rhombohedral Zr₂Mn₃Ni [R3̄m]
functional: DFT (r2SCAN)
shear modulus G: 82 GPa
modulus of elasticity in tension: 197 GPa

magnesium oxide (MgO)
functional: hybrid DFT (HSE06)
computed direct band gap: 6.61 eV
measured: band gap 7.77 eV (rocksalt, 300 K)

orthorhombic ordered Mg₀.₅Cd₀.₅Se [Pna2₁], temperature: 300
functional: r2SCAN+rVV10
maximum directional lattice thermal conductivity at 300 K from the Boltzmann transport equation with r2SCAN: 4.73 W/mK
average LTC at 300 K excluding isotope scattering, from r2SCAN Boltzmann transport calculations: 4.29 W/mK
four-phonon scattering rate of heat-carrying phonons normalized to their total rate at 300 K (Boltzmann equation, r2SCAN functional): 17.9 %
thermal-conductivity-weighted median phonon mean free path at 300 K from r2SCAN BTE calculations: 102.4 nm
κ_lat along the a axis at 300 K from the phonon Boltzmann equation in r2SCAN: 3.84 W/mK
κ_lat,b (300 K, BTE, r2SCAN): 4.01 W/mK

tetragonal CdBe₄Te₅ [I4̄]
functional: hybrid DFT (HSE06)
mean atomic volume: 24.5 A^3/atom

orthorhombic NaSn₃Te₄ [Cmmm]
functional: DFT (PBEsol)
electron-phonon resistivity at 300 K: 92.2 μΩ cm

monoclinic CsAgTe₃ [C2/c], (010) face
functional: r2SCAN+rVV10
VBM depth below vacuum: 3.93 eV

cubic ordered Cd₀.₂₅Zn₀.₇₅S [P4̄3m]
functional: r2SCAN, from the elastic constants
longitudinal sound velocity vl (polycrystalline average): 5.08 km/s
S-wave velocity VS of the polycrystalline aggregate: 2.59 km/s
ΘD (elastic): 310 K

tetragonal Cu₂BeSiTe₄ [I4̄]
functional: DFT (r2SCAN)
formation energy: -0.21 eV per atom

hexagonal Mg₂Ni₃Zn [P6₃/mmc], (112̄2) face, spin-restricted
functional: DFT (r2SCAN)
E_vac − EF: 4.12 eV

V3GaC [Cmcm]
functional: phonons alone in r2SCAN, at 300 K
r2SCAN electron mean free path at 300 K, including any spin-orbit correction: 2.7 nm
resistivity due to phonon scattering at 300 K, calculated with the r2SCAN functional and any correction for spin-orbit interaction: 72.16 μΩ cm

stibnite antimony trisulfide
functional: a model fitted to full electron-phonon transport (PBEsol, on bands fitted to HSE06's, with spin-orbit coupling)
optimised power factor S²σ for hole doping (directional mean, model calibrated on full matrix elements): 2.8 μW/(cm K²)

orthorhombic calcium ferrate(IV) (CaFeO₃) [Pnma]
functional: DFT (r2SCAN)
second-largest principal plasma energy ħω_p as a fraction of the largest: 0.99
fraction of incident solar radiation absorbed by a flat surface: 61 %
luminous transmittance in daylight (200 nm film): 0.00 %
plasmonic quality factor −ε1/ε2 at 555 nm: 0.00
reflectivity R(λ = 555 nm): 35 %
reflectance difference between polarizations at 555 nm: 2 points